Relaxed structures from a DFT study of the gas-phase oxidative addition MoI4 + Si2H6 → Mo(SiH3)2I4

They can include metastable forms and fragments. Learned potentials proposed many of the starting structures.

A free molecule (6 H, 4 I, 1 Mo and 2 Si atoms, singlet), relaxed in ωB97X-D3(BJ):
13
pbc="F F F"
Mo -1.325 0.167 -0.555
I -0.444 2.592 -0.508
I -3.059 0.395 1.357
I -1.201 0.141 -3.144
I -1.204 -2.384 -0.178
Si 1.081 -0.56 -1.042
H 1.697 -1.238 0.126
H 1.896 0.63 -1.39
H 1.164 -1.53 -2.157
Si 0.12 0.409 1.544
H 0.176 -0.89 2.258
H -0.403 1.435 2.475
H 1.503 0.834 1.214
